Simulation summary

Crystal	Space group	Theory	Saturation magnetisation μ_0M_s [T]	Spin polarization at the Fermi level [%]
Zr3AuC2	P63/mmc	r2SCAN	0.074	-24